First-principles data

According to unimolecular rate theory on ωB97M-V//PBE0-D3(BJ), gaseous ScCl3 (10 Pa in 100 Pa of N2) (remark: this method missed its lab check on main-group rates; the vapour is mostly oligomers, which may decompose faster; faster routes may be missing) has an upper-limit log10 rate (s⁻¹) of monomer-mediated one-step unimolecular decomposition, all channels, at 100 °C of -61.2, an upper-limit log10 rate (s⁻¹) of monomer-mediated one-step unimolecular decomposition, all channels, at 200 °C of -44.1, an upper-limit log10 rate (s⁻¹) of monomer-mediated one-step unimolecular decomposition, all channels, at 300 °C of -33.1 and an upper-limit log10 rate (s⁻¹) of monomer-mediated one-step unimolecular decomposition, all channels, at 400 °C of -25.4.